## MoB₃ (molybdenum triboride) (R3̄m)
r2SCAN meta-GGA results
average volume per atom: 9.2 Å³ per atom

## Br1 Cl1 Zr1 (R3m)
r²SCAN+rVV10 results
calculated Kane parameter Ep for the transition across the lowest direct bandgap: 1.53 eV